Q: What does rev-vdW-DF2//r2SCAN+rVV10 give for a neutral Pb atom on Ge's site in clean Ge(001)-2×1, strained by −3.0% in its plane (1.20 nm² cell) (remark: r2SCAN+rVV10 missed its lab check)?
A: The segregation energy from the ninth to the top atomic layer, negative if favourable is -1.34 eV, the third-layer segregation energy between the dimer rows, referenced to the ninth layer, negative if favourable is -0.34 eV, the energy change on moving the atom from the ninth to the fourth layer, between dimer rows is -0.16 eV and the ΔE(9→6), negative when favorable is -0.09 eV.